Task: estimate the r²SCAN+rVV10 result for a neutral N atom on As's site in clean AlAs(110) (1.36 nm² cell).
Answer: average N-host bond distance d_avg (surface atomic layer) 1.85 Å, average bond distance ⟨r⟩ to the surrounding host atoms for N in the second atomic plane 1.99 Å, avg. N-host bond length (N in atomic layer 3) 2.02 Å, mean length of the N atom's bonds to the host in the fourth atomic layer 2.01 Å and average N–host bond length for N in the sixth atomic layer 2.02 Å

Q: What does HSE06 give for the complex formed by fluorine on the oxygen site and zirconium on the yttrium site (F_O–Zr_Y) in cubic yttria [#206] (charge -1, spin 1/2, on the Y site with 6 O at a mean 2.28 Å, about C1 symmetry, nucleus: Y with 6 O at 2.24 to 2.38 Å, 3.71 Å from the atom with the most spin) (remark: hardly checked against measurements for such a metal; the orbital term is left out, and may be large; the isotropic part lacks core polarization)?
A: The A_iso(⁸⁹Y) is -21.5 MHz and the Y-89 axial HFCC b (A∥ = a_iso + 2b) is -2.92 MHz.